First-principles data

At the HSE06 on r2SCAN geometries level, an O atom (bonded to 1 Ga and 2 Zn; 3.41 Å from the defect) at an O vacancy (charge +2; the missing O was bonded to 2 Ga and 2 Zn; nearest metals Zn at 2.1 Å, Ga at 2.3 Å, Ga at 2.4 Å, Zn at 2.4 Å and Ga at 2.9 Å) in amorphous InGaZnO4 of low density (5.53 g/cm³) (remark: such values missed their lab check; a learned potential made the glass) shows a ¹⁷O QCC (C_Q) of 3.55 MHz.